[DFT-r2SCAN] GaAlN2 (R3m), Sn substituting for Ga (site 2 of 4), 8.33% Sn (remark: doubtful): net magnetic moment of the simulation cell (spin only) = 0.266 Bohr magnetons, max. atomic spin moment m_s = 0.034 Bohr magnetons
[DFT-PBEsol] ordered Mo₀.₅W₀.₅O₃ (P4mm, No. 99), neutral missing Mo atom (VMo), periodic cell with 32 atoms (remark: doubtful: the moment doesn't fit the electron count, so bands are partly filled on this k-mesh): net magnetic moment of the simulation cell (spin only) = 0.847 Bohr magnetons, max. atomic spin moment m_s = 0.128 Bohr magnetons
[DFT (LDA)] GeSi₂N₄ (P2₁/m, No. 11), neutral H interstitial (Hᵢ), periodic cell with 28 atoms (remark: doubtful: the moment doesn't fit the electron count, so bands are partly filled on this k-mesh): net magnetic moment of the simulation cell (spin only) = 0.664 Bohr magnetons, max. atomic spin moment m_s = 0.224 Bohr magnetons
[DFT-HSE06] layered hexagonal AlN, O substitutional on N (ON), site fraction 1/24 (remark: doubtful): net magnetic moment of the simulation cell (spin only) = 0.000 Bohr magnetons, max. atomic spin moment m_s = 0.000 Bohr magnetons
[DFT-PBE] ordered Ba₀.₅Sr₀.₅F₂ (R3̄m, No. 166), neutral missing Sr atom (VSr), periodic cell with 24 atoms: net magnetic moment of the simulation cell (spin only) = 2 Bohr magnetons, max. atomic spin moment m_s = 0.202 Bohr magnetons
[DFT-PBE] LiH2OBr (Cmcm), neutral Li vacancy (2-fold site), 40-atom cell (remark: doubtful: the moment doesn't fit the electron count, so bands are partly filled on this k-mesh): net magnetic moment of the simulation cell (spin only) = 0.893 Bohr magnetons, max. atomic spin moment m_s = 0.133 Bohr magnetons
[DFT-PBEsol] HfZr2TiO8 (C222), N substituting for O (next to 1 Hf and 2 Zr), 4.17% N: net magnetic moment of the simulation cell (spin only) = 1 Bohr magnetons, max. atomic spin moment m_s = 0.472 Bohr magnetons
[DFT-r2SCAN] InGa3N4 (P3m1), neutral In vacancy, 32-atom cell (remark: doubtful): net magnetic moment of the simulation cell (spin only) = 2.999 Bohr magnetons
[DFT-PBE] ordered Mg₀.₄Zn₀.₆S (Cm, No. 8), neutral missing Zn atom (VZn) (site 2 of 3), periodic cell with 30 atoms: net magnetic moment of the simulation cell (spin only) = 1.997 Bohr magnetons, max. atomic spin moment m_s = 0.295 Bohr magnetons
[DFT-r2SCAN] ordered Mg₀.₂₅Cd₀.₂₅Zn₀.₅O (Amm2, No. 38), Ag substitutional on Cd (AgCd), site fraction 1/4: net magnetic moment of the simulation cell (spin only) = 1 Bohr magnetons, max. atomic spin moment m_s = 0.321 Bohr magnetons
[DFT (LDA)] ZrSn4S10 (P-3m1), neutral Sn interstitial, 45-atom cell (remark: doubtful): net magnetic moment of the simulation cell (spin only) = 0.000 Bohr magnetons
[r2SCAN+D3(BJ)] ordered In₂S₂.₅Se₀.₅ (C2, No. 5), Cd substitutional on In (CdIn) (site 2 of 2), site fraction 1/16: net magnetic moment of the simulation cell (spin only) = 0.981 Bohr magnetons, max. atomic spin moment m_s = 0.136 Bohr magnetons
[DFT (LDA)] 2H-SiC (P63mc), Sb substituting for Si, under -0.75% of biaxial strain in the (0001) plane, 25% Sb (remark: doubtful): net magnetic moment of the simulation cell (spin only) = 0.000 Bohr magnetons, max. atomic spin moment m_s = 0.000 Bohr magnetons
[DFT-r2SCAN] cooperite (PtS), Fe substitutional on Pt (FePt), site fraction 1/16: net magnetic moment of the simulation cell (spin only) = 1.999 Bohr magnetons, max. atomic spin moment m_s = 2.117 Bohr magnetons
[DFT-HSE06] ordered Zr₀.₂₅Ti₀.₇₅N (Cmmm, No. 65), vanadium substitutional on Zr, site fraction 1/4: net magnetic moment of the simulation cell (spin only) = 0.718 Bohr magnetons, max. atomic spin moment m_s = 1.715 Bohr magnetons
[DFT-PBEsol] Ge2SiN4 (Pm), C substituting for N (site 4 of 8), 1 in 16: net magnetic moment of the simulation cell (spin only) = 1 Bohr magnetons, max. atomic spin moment m_s = 0.380 Bohr magnetons